{"formula": "ZrSrN₂", "sg": "R3̄m, no. 166", "xc": "HSE06, on r2SCAN's cells", "HSE06 gap's slope with pressure [meV per GPa]": -8.1, "slope of the HSE06 band gap with the logarithm of the volume [eV]": 1.31}